1. cubic HfVPd₆ [#225]: r2SCAN meta-GGA ρ_calc 11.82 g/cc, atomisation energy per atom 5.03 eV per atom, electronic density of states at the Fermi level N(EF) 0.365 per eV per atom
2. triclinic VSb₂Se₇ [#2]: r2SCAN+rVV10 ρ_calc 5.07 g/cc, E_compound − E_competing phases 41 meV per atom, atomisation energy per atom 3.31 eV per atom